Computed values

## monoclinic Ga3B3NAs5 in P2, neutral point defect V_As (site 1 of 3), 24-atom supercell
DFT-r2SCAN results
theoretical energy separation between the highest filled and lowest empty states: 0.000 eV

## B-Ta2O5, point defect Zn_Ta, sublattice concentration 1/12
PBE0 results
theoretical energy separation between the highest filled and lowest empty states: 2.838 eV
total spin moment per cell: 3 μB
maximum atom-resolved spin moment: 1.387 μB

## Ni2B2ClF9 in P1, close pair
vdW-DF-cx results
remark: not the ground state
theoretical energy separation between the highest filled and lowest empty states: 0.330 eV

## rhombohedral InGa3P3As in R3m, neutral point defect P_Ga (site 2 of 3), 32-atom supercell
DFT-HSE06 results
remark: doubtful: the step to a band edge, which was taken from another method's bands, may not hold here
theoretical energy separation between the highest filled and lowest empty states: 0.000 eV

## cubic Fr2SiCl6 in Fm-3m, point defect Se_Cl, sublattice concentration 1/24
DFT-PBEsol results
remark: doubtful: the cell's symmetry or starting geometry may have kept it from a lower structure
theoretical energy separation between the highest filled and lowest empty states: 0.000 eV

## cubic Rb2PoBr6 in Fm-3m, point defect Sb_Po, sublattice concentration 1/4
DD-RSH-CAM results
theoretical energy separation between the highest filled and lowest empty states: 1.691 eV
total spin moment per cell: 1 μB
maximum atom-resolved spin moment: 0.210 μB

## rhombohedral In7As4Sb3 in R3, point defect S_As (site 2 of 2), sublattice concentration 1/8
DFT-HSE06 results
theoretical energy separation between the highest filled and lowest empty states: 0.000 eV

## cubic ZnS, point defect Re_Zn, 25% Re substitution
TM results
remark: doubtful: the moment doesn't fit the electron count, so bands are partly filled on this k-mesh
theoretical energy separation between the highest filled and lowest empty states: 0.000 eV

## rhombohedral Rb2KAu3Bi2 in R-3m, neutral point defect Bi_i, 32-atom supercell
DFT-r2SCAN results
theoretical energy separation between the highest filled and lowest empty states: 0.000 eV

## spinel Mg2SiO4, point defect Ir_Mg, sublattice concentration 1/8
DD-r²SCANH results
theoretical energy separation between the highest filled and lowest empty states: 3.452 eV
total spin moment per cell: 1 μB
maximum atom-resolved spin moment: 0.710 μB

## rhombohedral Na2ScAgF6 in R3, neutral point defect V_Na (site 2 of 2), 30-atom supercell
DD-RSH-CAM results
theoretical energy separation between the highest filled and lowest empty states: 5.289 eV
total spin moment per cell: 1 μB
maximum atom-resolved spin moment: 0.810 μB

## hexagonal FrNiBr3 in P6_3/mmc, neutral point defect Ni_Br, 30-atom supercell
HSE03 results
theoretical energy separation between the highest filled and lowest empty states: 1.456 eV
total spin moment per cell: 11 μB
maximum atom-resolved spin moment: 1.641 μB

## orthorhombic Cu2GeSe3 in Cmc2_1
r²SCAN+D3(BJ) results
theoretical energy separation between the highest filled and lowest empty states: 0.197 eV

## rhombohedral Ga4Al4PAs7 in R3, point defect Ge_Al (site 2 of 2), sublattice concentration 1/8
DFT-PBEsol results
theoretical energy separation between the highest filled and lowest empty states: 0.000 eV

## orthorhombic Pb8SSe6Te in Cmmm, neutral point defect Te_Pb (next to 6 Se), 32-atom supercell
DFT (LDA) results
theoretical energy separation between the highest filled and lowest empty states: 0.000 eV

## cubic ZrRuFeSn in F-43m, neutral point defect V_Sn, 32-atom supercell
DFT-r2SCAN results
remark: doubtful: the moment doesn't fit the electron count, so bands are partly filled on this k-mesh
theoretical energy separation between the highest filled and lowest empty states: 0.000 eV